First-principles data

BaMg₃Te₄ (Pm3̄m) by PBEsol -> average volume per atom 31.1 Å³/atom
ordered MgSe₀.₅Te₀.₅ (P4/mmm) by rev-vdW-DF2 (remark: doubtful) -> harmonic mean of the directional hole effective masses 0.482 m_0
CrMnAl (I4mm) by LAK -> E_f 0.26 eV atom⁻¹
In₃NAs₂ (P3m1) by HSE06 -> DOS near E_F (about ±0.2 eV) 0.085 states/eV per atom
Cu₃BiS₂Te₂ (Cmm2) by PBEsol -> E_f 0.05 eV atom⁻¹
Fe₂CoGa (F4̄3m) by PBEsol -> DOS near E_F (about ±0.2 eV) 0.785 states/eV per atom, ⟨v_F⟩ 2.486 10⁵ m/s, spin polarization P close to the Fermi level -34.34 %, largest on-site spin moment 2.556 μ_B
Co4P4SeS3 (R3), +2.4% biaxial strain in the (10-10) plane by PBEsol (remark: doubtful) -> orientationally averaged electronic relative permittivity ε_r,∞ 22.08, polarization-averaged long-wavelength refractive index 4.699
CuGeSbTe (R3m) by HSE06 -> E_f -0.09 eV atom⁻¹